Computed values

| Crystal | Space group | Functional | Result |
|---|---|---|---|
| Zr₃NbC₄ | No. 65 | r2SCAN | 4d-projected electron count per Zr site in the occupied bands 2.8; 4d-projected electron count per Nb site in the occupied bands 3.8; 2p-projected electron count per C site in the occupied bands 3.3; carbon 2p band centre (filled states only, Fermi level at zero) -3.31 eV |
| La₃BiTe₂ | No. 164 | r²SCAN+rVV10 | 5d-projected electron count per La site in the occupied bands 2.1; 4f-projected electron count per La site in the occupied bands 0.2; lanthanum 4f band centre (filled states only, Fermi level at zero) -1.90 eV; 6s-projected electron count per Bi site in the occupied bands 1.6; bismuth 6s band centre (filled states only, Fermi level at zero) -10.88 eV; 6p-projected electron count per Bi site in the occupied bands 3.7 |